Computed values

DFT (r2SCAN) gives Bi2 P1 Zr6 [No. 189] an unscreened plasma energy ħω_pl of 2.3 eV, a root mean square electron velocity on the Fermi surface of 0.25 ×10⁶ m/s, a logarithmic average phonon frequency ω_log of 15 meV, a ħω̄_2 of 18 meV, a λ⟨(ħω)²⟩ of 200 meV² and an energy below which phonons contribute 50% of the EPC constant λ of 16 meV.
DFT (r2SCAN) predicts that As1 O7 Sc3 [No. 20] has a maximum thickness-shear electromechanical coupling coefficient k² of 0.6 %, a maximum clamped-film piezoelectric constant e31,f of 0.55 C m⁻² and a maximum piezoelectric energy-harvesting figure of merit (FOM) of 1.5 GPa.
r2SCAN+U and HSE06 predicts that Mo1 O6 Sr2 W1 [No. 14] has an optical permittivity ε_opt of 6.46, an ε_ion of 12.8, a refractive index of 2.54, a birefringence of 0.161, a sub-bandgap reflectance of 0.190 and an αe of 20.0 Å³ per formula unit.
r2SCAN+rVV10 predicts that ZnAlSbTe [R3m] has a per-axis rms displacement of Zn atoms from equilibrium at 0 K of 0.050 Å, a per-axis rms displacement of Al atoms from equilibrium at 0 K of 0.054 Å, a per-axis rms displacement of Sb atoms from equilibrium at 0 K of 0.039 Å and a per-axis rms displacement of Te atoms from equilibrium at 0 K of 0.039 Å.
HSE06 + spin-orbit coupling predicts that electrons in Ba2 O8 Si3 [No. 4] has a Seebeck coefficient (1e+18 cm⁻³ doping, 300 K) of -394 uV/K, a Seebeck coefficient (1e+19 cm⁻³ doping, 300 K) of -204 uV/K and a Seebeck coefficient (1e+20 cm⁻³ doping, 300 K) of -68 uV/K.
DFT (r2SCAN) gives Pb1 S2 [No. 140] an axial strain εa (%) at a volume strain of 1% of 0.30 and a percent change in lattice parameter c per 1% change in volume of 0.40.
DFT (r2SCAN) gives O4 Sb1 V1 [No. 109] (T/K = 600) a κph ∥ a of 12 W m-1 K-1, a κL,b of 12 W m-1 K-1 and a lattice thermal conductivity along [001] of 15 W m-1 K-1.
DFT (r2SCAN) gives Ga1 Mg2 Ni3 [No. 166] a temperature coefficient of resistivity at room temperature of 0.37 % per K, an electrical resistivity at 77 K of 1.4 μΩ·cm, a 300 K resistivity of a 8 nm line along the most conductive of the three axes of 19 μΩ·cm, a current-weighted electron mean free path at room temperature of 15 nm, a Drude momentum relaxation time at room temperature of 29 fs and an electronic thermal conductivity κe at room temperature estimated using the Wiedemann-Franz law of 65 W m-1 K-1.
r2SCAN+rVV10 predicts that Au1 Ba1 La1 S1 Te2 [No. 63] (remark: has imaginary modes; without LO-TO splitting) has an ω_max(Γ) of 245 cm-1.
r2SCAN+rVV10 predicts that 2H-WTe2 [No. 194] has a per-axis rms displacement of W atoms from equilibrium at 298 K of 0.076 Å and a per-axis rms displacement of Te atoms from equilibrium at 298 K of 0.080 Å.
r2SCAN+U and HSE06 gives Fe2 Lu1 O4 [No. 6] a strongest infrared line wavenumber of 242 cm-1, an IR intensity of the most intense mode of 1014 km/mol, a sum of infrared (IR) band intensities of 6631 km/mol and a highest polar LO phonon frequency of 725 cm-1.
HSE06 + spin-orbit coupling predicts that electrons in Ca1 Sn1 Sr1 [No. 62] has a maximum PF/τ at room temperature of 8.8 ×10¹⁰ W/(m K² s), a maximum PF/τ at 600 K of 27 ×10¹⁰ W/(m K² s) and a maximum PF/τ at 900 K of 48 ×10¹⁰ W/(m K² s).
DFT (r2SCAN) gives Co3 Sc2 Si1 [No. 194] a mean on-site force constant Φii of Sc of 118 N/m, a mean on-site force constant Φii of Co of 141 N/m and a mean on-site force constant Φii of Si of 142 N/m.
DFT (r2SCAN) predicts that melilite-type Pr2Be2GeO7 has a Fröhlich α (electrons) of 1.96, a stabilisation energy of the electron polaron of 138 meV, an electron polaron effective mass of 0.77 mₑ, a dimensionless Fröhlich hole–phonon coupling constant of 5.39, a hole polaron binding energy of 401 meV and a h⁺ polaron eff. mass of 20 mₑ.
r2SCAN+rVV10 gives Mg2CdZn2Te5 [I-4m2] an axial strain εa (%) at a volume strain of 1% of 0.35 and a percent change in lattice parameter c per 1% change in volume of 0.29.
DFT (r2SCAN) gives Ge1 Na1 O5 Ta1 [No. 15] a formation energy from the elements of -2.5 eV per atom.